## bilayer of BiTeI (Te-Bi-I from the bottom) on BiTeI (I-Bi-Te from the bottom) with its upper layer shifted 5/6 of the cell's long diagonal from AcB BaC stacking, sites lettered from the bottom, anions in capitals, AcB CbA is at 1/3
r²SCAN+rVV10 results
remark: not checked against measurements
E$_{rel}$ (reference: AcB CbA stacking): 60.19 meV per unit cell
van der Waals gap (distance between facing atomic planes): 3.752 Å